According to PET-MAD-S 1.6 (machine-learned potential), intermetallic Ca2AuIn in #123 has a shear modulus (Hill average) of 23.84 GPa, a Young's modulus (Hill average) of 60.56 GPa, an elastic constant C11 of 68.15 GPa, an elastic constant C12 of 24.99 GPa, an elastic constant C13 of 36.81 GPa and an elastic constant C33 of 61.87 GPa.
According to PET-MAD-S 1.6 (machine-learned potential), intermetallic TaCu5 in #123 (remark: doubtful: it relaxed to a cell whose proportions differ from the given one's by over 8%) has a shear modulus (Hill average) of 40.86 GPa, a Young's modulus (Hill average) of 112.5 GPa, an elastic constant C11 of 172.2 GPa, an elastic constant C12 of 139.0 GPa, an elastic constant C13 of 145.5 GPa and an elastic constant C33 of 161.8 GPa.
At the EAM (force field) level, intermetallic Cu2AgAu in #10 shows a shear modulus (Hill average) of 33.97 GPa, a Young's modulus (Hill average) of 94.04 GPa, a Poisson's ratio (Hill average) of 0.384, a longitudinal speed of sound in a polycrystal of 3.853 km/s, a transverse speed of sound in a polycrystal of 1.670 km/s and an elastic Debye temperature of 229.2 K.
At the PET-MAD-S 1.6 (machine-learned potential) level, HgZn5S5Se in #156 shows a shear modulus (Hill average) of 28.14 GPa, a Young's modulus (Hill average) of 74.22 GPa, an elastic constant C11 of 105.7 GPa, an elastic constant C12 of 51.43 GPa, an elastic constant C13 of 42.26 GPa and an elastic constant C33 of 132.0 GPa.
According to PBEsol, MgLaSn in I4/mmm has a shear modulus (Hill average) of 33.83 GPa, a Young's modulus (Hill average) of 84.14 GPa, an elastic constant C11 of 97.35 GPa, an elastic constant C12 of 50.90 GPa, an elastic constant C13 of 21.06 GPa and an elastic constant C33 of 112.2 GPa.
At the PBEsol level, intermetallic BaAg2Sn3 in #191 shows a shear modulus (Hill average) of 15.19 GPa, a Young's modulus (Hill average) of 41.75 GPa, an elastic constant C11 of 69.44 GPa, an elastic constant C12 of 41.11 GPa, an elastic constant C13 of 44.25 GPa and an elastic constant C33 of 112.1 GPa.
According to PET-MAD-S 1.6 (machine-learned potential), MgK2ZnH4F2 in #139 has a shear modulus (Hill average) of 29.54 GPa, a Young's modulus (Hill average) of 72.79 GPa, a highest zone-centre vibration of the computed cell of 1456 cm⁻¹, a Poisson's ratio (Hill average) of 0.232, a longitudinal speed of sound in a polycrystal of 5.495 km/s and a transverse speed of sound in a polycrystal of 3.246 km/s.
According to Stillinger-Weber (force field), Cd3HgS3Te in #8 has a shear modulus (Hill average) of 30.34 GPa, a Young's modulus (Hill average) of 77.23 GPa, a highest zone-centre vibration of the computed cell of 362.6 cm⁻¹, a Poisson's ratio (Hill average) of 0.273, a longitudinal speed of sound in a polycrystal of 4.066 km/s and a transverse speed of sound in a polycrystal of 2.273 km/s.
At the PET-MAD-S 1.6 (machine-learned potential) level, V2Pt3Ir3 in P-6m2 shows a shear modulus (Hill average) of 154.5 GPa, a Young's modulus (Hill average) of 391.8 GPa, an elastic constant C11 of 495.5 GPa, an elastic constant C12 of 147.8 GPa, an elastic constant C13 of 174.5 GPa and an elastic constant C33 of 555.7 GPa.
According to PET-OMat-S (machine-learned potential), Ru5IrNi3 in P31m has a shear modulus (Hill average) of 133.2 GPa, a Young's modulus (Hill average) of 340.0 GPa, an elastic constant C11 of 478.3 GPa, an elastic constant C12 of 175.1 GPa, an elastic constant C13 of 126.1 GPa and an elastic constant C33 of 472.7 GPa.
At the PET-OMat-S (machine-learned potential) level, intermetallic Ru4NiAl5 in #123 shows a shear modulus (Hill average) of 96.31 GPa, a Young's modulus (Hill average) of 246.1 GPa, an elastic constant C11 of 275.4 GPa, an elastic constant C12 of 141.0 GPa, an elastic constant C13 of 134.2 GPa and an elastic constant C33 of 292.6 GPa.
According to PBEsol, Mg2SiTe4 in #121 has a shear modulus (Hill average) of 8.49 GPa, a Young's modulus (Hill average) of 22.67 GPa, an elastic constant C11 of 37.12 GPa, an elastic constant C12 of 13.30 GPa and an elastic constant C13 of 20.61 GPa.